DFT results

Within HSE06, the (001) B-type yttria surface (14.0 Å film) is found to have a calculated electronic band gap of 1.90 eV. As measured, bulk Y2O3 (Ia-3) has a band gap of 5.7 eV. the (100) orthorhombic YScNi2Zn surface in Imm2 (10.3 Å film) was studied in PBEsol, where its calculated electronic band gap equals 0.00 eV. Within HSE06, a (101)-cut slab of Fe3Pt2Pd (about 10 Å thick ({301} on the underlying tetragonal axes), with Co for the outermost Pt) is found to have a calculated electronic band gap of 0.00 eV. Within WC, the (001) orthorhombic WPt2 surface in Cmcm (9.0 Å film) is found to have a calculated electronic band gap of 0.00 eV. Within HSE06, the (101) tetragonal La2Cu2Ga surface in P4/mbm (7.0 Å film) is found to have a calculated electronic band gap of 0.00 eV. Within SCAN, cubic YRhTe in F-43m is found to have a calculated electronic band gap of 0.28 eV. Within HSEsol, monoclinic In2SnBr2I2 in C2/m is found to have a calculated electronic band gap of 1.94 eV. An atomically thin sheet of trigonal V2CS2 in P-3m1 (1 layer) was studied in r2SCAN+D3(BJ), where its calculated electronic band gap equals 0.00 eV. tetragonal Sc5GeS4 in I4/m was studied in HSE06, where its calculated electronic band gap equals 0.00 eV. the (11-20) rhombohedral RbNbCl6 surface in R-3 (14.1 Å film) was studied in PBEsol, where its calculated electronic band gap equals 2.15 eV. the (010) orthorhombic FeIrB surface in Fdd2 (9.7 Å film) was studied in HSE06, where its calculated electronic band gap equals 0.00 eV. Within LDA, a (100) film of FeIr2Pt (about 8 Å thick, with Mn for the outermost Fe) is found to have a calculated electronic band gap of 0.00 eV.